Q: What does HSE06 at r²SCAN's lattice give for C on B's site next to C on B's site in BN (F-43m) (charge 0, C2v symmetry)?
A: The C–N separation averaged over 3 neighbouring N atoms around the defect's other C atom is 1.467 Å and the mean separation of one of the defect's two carbon atoms from 3 neighbouring nitrogen atoms is 1.467 Å.